formula	symmetry	system	method	result
WTi3CN3	P3m1	+1.5% uniaxial strain along [11-20]	r2SCAN	density of states within about 0.2 eV of the Fermi level 0.650 states/eV per atom
KInClBr	P4mm	-1% (100) biaxial strain	MACE-MPA-0 (machine-learned potential)	volume 30.4 Å³ per atom
EuFe₂PAs	I4mm	-	SevenNet-0 (machine-learned potential)	volume 16.2 Å³ per atom
MgCd₃Te₄	P3m1	+1% uniaxial deformation along [11-20]	PBE	volume 35.6 Å³ per atom